Simulation summary

compound & space group & system & method & remark & ionization energy [eV] \\
\hline
Ag4TeO5 & I4/m & (001) surface, 3.9 Å film & HISS & doubtful: this k-mesh is coarse for a metal & 7.3 \\